DFT results

Crystal  Symmetry  Case  Method  Remark  Enthalpy of dissolution of the solute from its elemental form [eV]
Ta3S2  Aem2  dilute Al solute  r²SCAN  it replaces Ta; with a chemical potential of -0.21 eV for the replaced atom  -0.02